According to r2SCAN, cubic IrRhZnIn (space group P-43m) has a polycrystalline shear modulus in the Voigt-Reuss-Hill approximation of 84.84 GPa, a modulus of elasticity (Hill average) of 222.8 GPa, an elastic constant C11 of 281.8 GPa, an elastic constant C12 of 157.3 GPa, an elastic constant C44 of 104.4 GPa and an isotropic Poisson ratio (VRH) of 0.313.
At the PBEsol level, the (11-20) surface of Ti2InN (space group R-3m) (7.7 Å film) shows a work function φ of 3.70 eV.
According to LDA, tetragonal MgInSnBi (space group P4mm) has a calculated energy band gap of 0.00 eV.
At the r2SCAN-L level, a boron atom occupying a carbon lattice site (site 2 of 2) in monoclinic Hf4Ti2Al3C3 (space group C2/c) (substituted fraction x = 1/6) (remark: doubtful: it includes the strain energy of another functional's geometry) shows a substitutional energy of 1.39 eV.
At the r2SCAN level, the (100) surface of tetragonal CaGa3Al (space group I4mm) (6.5 Å slab) shows a near-Fermi-level density of states (DOS, window half-width ≈ 0.2 eV) of 0.458 states/eV per atom.
At the r2SCAN level, the (100) surface of tetragonal RbKCaH4 (space group I4mm) (6.6 Å slab) shows an IP of 4.07 eV.
According to HSE06, Cd substituting for Al (site 1 of 3) in Al3B3P4As2 (space group Cm) (1 in 6) has a substitutional energy of 1.72 eV.
According to LDA, the (10-10) surface of hexagonal RuZn2Si (space group P63/mmc) (10.3 Å slab) (remark: doubtful: it includes the strain energy of another functional's geometry) has a specific surface energy of 2.15 J m-2.
According to r2SCAN, Au substituting for Pt (site 1 of 3) in Pt3Si (space group C2/m) (1 in 24) has a substitutional energy of 0.94 eV.
According to r2SCAN, the (110) surface of monoclinic Ag7In3 (space group C2/m) (8.1 Å slab) has a ⟨d_NN⟩ of 2.843 Å, a vertical distance between the film's topmost and bottommost nuclei of 6.920 Å and a separation of the closest pair of atoms of 2.824 Å.
At the PBEsol level, a neutral silicon antisite on the gold site (site 4 of 4) in triclinic Ca3Au8Si3 (space group P-1) (28-atom supercell, elemental reference states) shows a formation energy of 0.74 eV.
According to TASK, the (110) surface of orthorhombic AcBr2I (space group Cmcm) (8.9 Å slab) has a calculated energy band gap of 4.70 eV.
At the HSEsol level, the (010) surface of BaLa5Sb6 (space group C2/m) (20.8 Å film) (remark: doubtful: it includes the strain energy of another functional's geometry) shows a specific surface energy of 0.93 J m-2.
At the r2SCAN level, a tin atom occupying a silicon lattice site in tetragonal MgLaPdSi2 (space group I-4m2) (substituted fraction x = 1/10) shows a substitutional energy of 0.38 eV.
At the r2SCAN+SOC level, a neutral germanium antisite on the arsenic site in monoclinic La4GeAsS2 (space group P2/m) (32-site supercell) shows a near-Fermi-level density of states (DOS, window half-width ≈ 0.4 eV) of 0.251 states/eV per atom.
According to PET-MAD-S 1.6 (machine-learned potential), a phosphorus atom occupying a sulfur lattice site (3-fold site) in rhombohedral Bi3S4 (space group R-3m) (substituted fraction x = 1/16) (remark: doubtful: it includes the strain energy of another functional's geometry) has a substitutional energy of 0.25 eV.